Calculated properties

Calculations on rhombohedral Li2TaNbO6 (space group R3, no. 146) with PBEsol yield an energy of mixing from LiTaO3 and LiNbO3 in the R3c structure of 1.944 meV/atom. Calculations on rhombohedral Li4Ta3NbO12 (space group R3, no. 146) with PBEsol yield an energy of mixing from LiTaO3 and LiNbO3 in the R3c structure of 1.301 meV/atom.